Calculated properties

Within HSE06 hybrid DFT, Ba2VO3 [C2/m] is found to have a calculated band-gap energy of 1.32 eV.